With r2SCAN on r2SCAN+rVV10 geometries, we obtain for O-doped 2H-MoSe₂ (P63/mmc, 6.25% of Se sites substituted, 2.0×10²¹ cm⁻³) (bulk layered material, ordered neutral dopants, lattice constants fixed at pristine r2SCAN+rVV10 values, SOC neglected) (remark: not checked against measurements; other states lie between the host-like edges) a calculated lowest unoccupied minus highest occupied band energy in the doped supercell over the k-point set of 0.645 eV.
With TASK on r2SCAN geometries, we obtain for monoclinic β-Ga₂O₃ (C2/m) with 1.67% of the Ga atoms replaced by Ti (6.3×10²⁰ cm⁻³) (neutral dopants periodically arranged on sites with 6-fold oxygen coordination, undoped lattice constants from r2SCAN, SOC omitted) (remark: not checked against measurements; other states lie between the host-like edges) a calculated lowest unoccupied minus highest occupied band energy in the doped supercell over the k-point set of 0.165 eV.
With TASK on r2SCAN geometries, we obtain for heavily selenium-doped AlN (P63mc, 6.25% of the nitrogen replaced, 3.0×10²¹ dopant atoms/cm³) (periodic neutral impurities, r2SCAN lattice of the undoped host, spin-orbit coupling neglected) (remark: not checked against measurements; the structure may be peculiar to so small a cell) a calculated lowest unoccupied minus highest occupied band energy in the doped supercell over the k-point set of 1.530 eV.
With LAK on r2SCAN+rVV10 geometries, we obtain for Te-doped 2H-WS₂ (P63/mmc, 6.25% of S sites substituted, 2.3×10²¹ cm⁻³) (bulk layered material, ordered neutral dopants, lattice constants fixed at pristine r2SCAN+rVV10 values, SOC neglected) (remark: not checked against measurements; other states lie between the host-like edges) a calculated lowest unoccupied minus highest occupied band energy in the doped supercell over the k-point set of 1.031 eV.
Calculations on Zr_Ti-doped cubic SrTiO₃ (Pm-3m) at 3.7% Ti-site occupancy (6.2×10^20 cm^-3) (periodic neutral impurities, r2SCAN lattice of the undoped host, spin-orbit coupling neglected) with TASK on r2SCAN geometries (remark: not checked against measurements; forms that distort the whole host were lower) yield a calculated lowest unoccupied minus highest occupied band energy in the doped supercell over the k-point set of 2.740 eV.
With r²SCAN, we obtain for heavily doped InP (F-43m) with 1.56% substitution of In by Pb ([Pb] = 3.1×10²⁰ cm⁻³) (periodically repeated neutral impurity, at the pure host's r2SCAN+rVV10 lattice constants, SOC not included) (remark: not checked against measurements; a negative gap means that bands overlap) a calculated lowest unoccupied minus highest occupied band energy in the doped supercell over the k-point set of -0.150 eV.